Simulation summary

With r2SCAN, we obtain for the 197Au Mössbauer parameters of AuCo2Y3 (P4/mmm, #123) a Mössbauer quadrupole splitting of gold of -2.17 mm/s, a principal component of the electric field gradient at the gold site of -20.4 ×10²¹ V/m² and a η of the EFG at Au of 0.00.
With r2SCAN with HSE06 band edges, we obtain for In-site Ni in Al3InP4 (P-43m, #215) an E_ZPL (electron capture, initial charge 0) of 1.31 eV, a relaxation energy E_rel (electron capture, initial charge 0) of 0.22 eV, an average vibrational quantum for electron capture by a centre of charge 0 of 38 meV, a luminescence peak if a centre of charge 0 captures an electron radiatively of 1.09 eV and an emission linewidth at 300 K for electron capture by the 0 charge state of 0.27 eV.
Calculations on AuRu2Y4 (R-3m, #166) with r2SCAN yield a principal component of the electric field gradient at the gold site of 0.85 ×10²¹ V/m² and a η of the EFG at Au of 0.00.
With r2SCAN, we obtain for the 189Os Mössbauer spectrum of WOs3 (P63/mmc) a quadrupolar coupling constant at the Os nucleus of -5.95 mm/s, a principal component of the electric field gradient at the osmium site of -8.36 ×10²¹ V/m² and a η of the EFG at Os of 0.34.
With r2SCAN, we obtain for Pt2TaTi (P4/mmm, #123) a principal component of the electric field gradient at the tantalum site of 5.01 ×10²¹ V/m².
With r2SCAN+rVV10 with HSE06 band edges, we obtain for F-43m InSb(110) on Pna21 BiInO3(100) (remark: this method missed its lab check) a conduction band offset ΔEc (positive if lower in BiInO3) of -1.41 eV.
Calculations on Ba2GaNi (R3m, #160) with r2SCAN+rVV10 yield a n(Ga 4p) per atom summed over filled states of 2.9 and a barycentre of the filled part of the Ga 4p band referenced to the Fermi energy of -1.81 eV.
With r2SCAN+rVV10, we obtain for Sr6PtAs2N (P21/c) a formation enthalpy of -1.0 eV/atom.
With HSE06+SOC, we obtain for hole-type charge carriers in GeO5Sc2 (C2/c, #15) a Seebeck coefficient α for a doping density of 1e+21/cm³ at 300 K of 74 μV/K.
With r2SCAN+rVV10 shifted to the HSE06 gap, we obtain for C15H10Cl2O (P-1, #2) an Abbe number Vd of 8.5.
Calculations on Ni2PtRh6 (C2/m, #12) with r2SCAN+SOC yield a platinum orbital moment m_orb for the [0.74 0 1] spin direction of 0.032 Bohr magnetons, a Ni orbital magnetic moment (spin quantization axis along b) of 0.047 Bohr magnetons and a Pt orbital magnetic moment (spin quantization axis along b) of 0.057 Bohr magnetons.
With r2SCAN, we obtain for Ba3C3IrN3 (P6_3/m, #176) a magnitude of CQ(Ir) of 679 MHz, a max. NQR freq. (Ir) of 339 MHz and a principal component of the electric field gradient at the carbon site of -5.25 ×10²¹ V/m².
Calculations on W on Ta's site in TaON (C2/m) (site 4i at 0.19 0 0.8, in the growth that favours it most) with r2SCAN with HSE06 band edges yield a charge-state +1 formation energy (EF at the VB maximum) of -1.62 eV.
With r2SCAN, we obtain for CoGePt2 (Fmmm, #69) a η of the EFG at Co of 0.55.
Calculations on hole-type charge carriers in CdMg4Te5 (P3m1, #156) with r2SCAN+SOC yield a peak τ-scaled power factor σS²/τ at 300 K of 1.5 ×10¹⁰ W/(m K² s), a peak τ-scaled power factor σS²/τ at 600 K of 4.8 ×10¹⁰ W/(m K² s) and a peak τ-scaled power factor σS²/τ at 900 K of 11 ×10¹⁰ W/(m K² s).
With r2SCAN+U shifted to the HSE06 gap, we obtain for CaVSb2O8 (Cmmm) an index of refraction along a at a wavelength of 589 nm of 2.21, a refractive index nb at 589 nm of 2.01 and a refractive index along the c axis at 589 nm of 2.17.